Computed values

Task: estimate the hybrid DFT (HSE06) result for the (010) surface of BiGaSe3 in P21/m (11.7 Å film).
Answer: ionization potential 6.00 eV